Simulation summary

CuScSiO4 [I212121], at 3 GPa
functional: DFT (PBEsol)
remark: doubtful: it relaxed to a cell whose proportions differ from the given one's by over 8%
hole conductivity effective mass (directional harmonic mean): 2.969 m0

perovskite sodium zinc fluoride, +3% biaxial strain in the (001) plane
functional: DFT (PBEsol)
remark: doubtful
hole conductivity effective mass (directional harmonic mean): 1.596 m0

pseudobrookite magnesium dititanate, +2% biaxial strain in the (100) plane
functional: DFT (r2SCAN)
remark: doubtful
hole conductivity effective mass (directional harmonic mean): 2.963 m0

ordered InP0.75As0.25 [#38]
functional: DFT (PBE)
hole conductivity effective mass (directional harmonic mean): 0.087 m0

PbSrRb2Br6 [#14]
functional: DFT (PBE)
hole conductivity effective mass (directional harmonic mean): 0.509 m0

GaAlO3 [R-3c], on the lattice of InAlO3
functional: DFT (PBE)
hole conductivity effective mass (directional harmonic mean): 0.632 m0

Ga4TeSe2S [P3m1]
functional: PBE+D3(BJ)
hole conductivity effective mass (directional harmonic mean): 0.244 m0

Ge4SSe2Te [Pm], -1% biaxial strain in the (001) plane
functional: DFT-LDA
hole conductivity effective mass (directional harmonic mean): 0.458 m0

ordered W0.5Mo0.5S0.75Te1.25 [#6]
functional: GLLB-SC
remark: doubtful
hole conductivity effective mass (directional harmonic mean): 0.731 m0

Li3AlH6 [R-3], +2% uniaxial strain along [0001]
functional: AM05
hole conductivity effective mass (directional harmonic mean): 0.988 m0

ordered Y3Sc0.5In0.5N4 [#12]
functional: DFT (PBEsol)
hole conductivity effective mass (directional harmonic mean): 0.528 m0

Zn5MgO6 [#8]
functional: DFT (PBEsol)
hole conductivity effective mass (directional harmonic mean): 0.578 m0

ordered Ge0.5Si2.5N4 [#6], +0.75% biaxial strain in the (001) plane
functional: DFT (PBE)
hole conductivity effective mass (directional harmonic mean): 1.093 m0
E_strain: 1.608 meV atom⁻¹
average of the two in-plane principal stresses (tension taken as positive): 3.166 GPa

WMo3S6Se2 [Cm], +1.5% biaxial strain in the (100) plane
functional: DFT (PBE)
hole conductivity effective mass (directional harmonic mean): 0.734 m0

ordered Sn0.75Ge0.25O [#4], -2% biaxial strain in the (010) plane
functional: rev-vdW-DF2
remark: doubtful
hole conductivity effective mass (directional harmonic mean): 1.122 m0

ordered InSe0.5S0.5, ultrathin sheet
functional: DFT (PBEsol)
remark: doubtful
hole conductivity effective mass (directional harmonic mean): 3.972 m0

ordered AlTa0.5Nb0.5O4 [#8]
functional: DFT (PBE)
hole conductivity effective mass (directional harmonic mean): 2.925 m0

GaBN2 [#189]
functional: rev-vdW-DF2
hole conductivity effective mass (directional harmonic mean): 1.172 m0

ordered ZnS0.6Se0.4 [#160]
functional: DFT (PBEsol)
hole conductivity effective mass (directional harmonic mean): 0.349 m0

Sn3MgO4 [#8]
functional: r²SCAN+rVV10
hole conductivity effective mass (directional harmonic mean): 1.686 m0
isotropic shear modulus μ (Hill approximation): 21.18 GPa
aggregate Young's modulus Y (VRH): 54.44 GPa
isotropic Poisson ratio (VRH): 0.285

Sn2Ba3As4 [#14], +3.6% uniaxial strain along [001], other dimensions held
functional: DFT-LDA
hole conductivity effective mass (directional harmonic mean): 1.060 m0
uniaxial normal stress (compression negative): 2.429 GPa

ZnLiAgS2 [#119]
functional: DFT (PBEsol)
hole conductivity effective mass (directional harmonic mean): 0.498 m0

HfAl2CaO6 [#123]
functional: DFT (r2SCAN)
hole conductivity effective mass (directional harmonic mean): 0.829 m0

ZrCe3O8 [#12]
functional: DFT (r2SCAN)
remark: doubtful
hole conductivity effective mass (directional harmonic mean): 1.793 m0

ordered MoSe1.75S0.25, ultrathin sheet, -1% biaxial strain in its plane
functional: MS2
hole conductivity effective mass (directional harmonic mean): 0.653 m0

ordered Mg2Sn0.5Si0.5O4 [#216], +1.5% biaxial strain in the (001) plane
functional: PBE+D3(BJ)
remark: doubtful
hole conductivity effective mass (directional harmonic mean): 2.979 m0

K2Se [Fm-3m], on the lattice of K2Te
functional: LDA (VWN)
remark: doubtful
hole conductivity effective mass (directional harmonic mean): 3.106 m0

ordered Mg0.25Cd0.25Zn0.5S [#156], -1% uniaxial strain along [0001]
functional: DFT (PBE)
hole conductivity effective mass (directional harmonic mean): 0.535 m0
E_strain: 0.695 meV atom⁻¹
uniaxial normal stress (compression negative): -0.901 GPa

PbLa2S4 [#122], -3% uniaxial strain along [110]
functional: DFT (PBE)
hole conductivity effective mass (directional harmonic mean): 0.770 m0
E_strain: 3.719 meV atom⁻¹
uniaxial normal stress (compression negative): -1.600 GPa

Mo4SSe5Te2 [Pm], -1.5% uniaxial strain along [010]
functional: DFT-LDA
hole conductivity effective mass (directional harmonic mean): 1.109 m0

Ti2MnCdO6 [#146]
functional: DFT (PBE)
remark: doubtful
hole conductivity effective mass (directional harmonic mean): 4.436 m0

rutile zinc difluoride, +0.8% biaxial strain in the (001) plane
functional: DFT-LDA
remark: doubtful
hole conductivity effective mass (directional harmonic mean): 1.633 m0